DFT results

We ran DFT (r2SCAN) on MnNiIr2 (#119) and found that its average volume per atom is 13.1 A^3/atom.
When ordered Zr0.5Ti0.5B2 (#71) is calculated with DFT (r2SCAN), the average volume per atom is 9.5 A^3/atom.